Computed values

VCo4Al5 [P4/mmm], neutral V vacancy, 40-atom cell by DFT (PBEsol) -> density of states within about 0.4 eV of the Fermi level 0.522 states/eV per atom
cubic plutonium monosulfide [Fm3̄m], P on the S site, 1/16 substitution by DFT (PBEsol) -> density of states within about 0.4 eV of the Fermi level 2.803 states/eV per atom, spin polarisation near the Fermi level 88.55 %, net spin moment of the cell 88.04 μB, largest spin moment on one atom 4.828 μB
trigonal TaNb₂MoC₂ [P3m1], B on the C site (next to 6 Nb), 1/8 substitution by HISS -> density of states within about 0.4 eV of the Fermi level 0.243 states/eV per atom
trigonal K₃Ta₂FeO₉ [P3̄m1] by DFT (PBEsol) -> density of states within about 0.4 eV of the Fermi level 0.228 states/eV per atom, spin polarisation near the Fermi level -51.71 %, largest spin moment on one atom 2.088 μB
trigonal TiMoSiC₃ [P3m1], neutral C vacancy (site 2 of 6), supercell size: 48 atoms by DFT (LDA) -> density of states within about 0.4 eV of the Fermi level 0.234 states/eV per atom
La8GeTe4S3 [R-3m], neutral La vacancy (next to 3 S and 3 Te), 32-atom cell by rev-vdW-DF2 -> density of states within about 0.4 eV of the Fermi level 0.401 states/eV per atom
Au13Cu3 [Amm2], Pt substituting for Au (site 4 of 7), 1 in 26 by hybrid DFT (HSE06) -> density of states within about 0.4 eV of the Fermi level 0.227 states/eV per atom
triclinic Sc₂W₂C₃ [P1̄], Ta on the W site, 1/10 substitution by DFT (PBEsol) -> density of states within about 0.4 eV of the Fermi level 0.332 states/eV per atom
ScZnSn [Pnma], neutral Sn vacancy, 24-atom cell by HSEsol -> density of states within about 0.4 eV of the Fermi level 0.414 states/eV per atom
Sc3Pd12Al [P4/mmm], neutral Al-on-Pd antisite (site 1 of 5), 32-atom cell by DFT (r2SCAN) -> density of states within about 0.4 eV of the Fermi level 0.447 states/eV per atom
trigonal Sr₂Au₆Ge₃ [P31m], Zn on the Au site (3-fold site), 1/18 substitution by rev-vdW-DF2 -> density of states within about 0.4 eV of the Fermi level 0.393 states/eV per atom
triclinic SrAuZn₁₁ [P1̄], neutral Zn vacancy (next to 10 Zn), supercell size: 26 atoms by hybrid DFT (HSE06) -> density of states within about 0.4 eV of the Fermi level 0.291 states/eV per atom
tetragonal IrRh₅Pt₄ [P4/mmm], Au on the Rh site (site 1 of 3), 20% Au doping by BEEF-vdW -> density of states within about 0.4 eV of the Fermi level 1.512 states/eV per atom
monoclinic Pb₆Se₅ [C2/m], Ga on the Pb site (site 2 of 2), 1/18 substitution by hybrid DFT (HSE06) -> density of states within about 0.4 eV of the Fermi level 0.170 states/eV per atom
3R-lithium titanium disulfide, Br on the S site, 3.12% Br doping by r²SCAN-L -> density of states within about 0.4 eV of the Fermi level 0.556 states/eV per atom
orthorhombic TaNb₇N₅ [Amm2], neutral Nb vacancy (site 2 of 4), supercell size: 26 atoms by DFT (PBEsol) -> density of states within about 0.4 eV of the Fermi level 0.495 states/eV per atom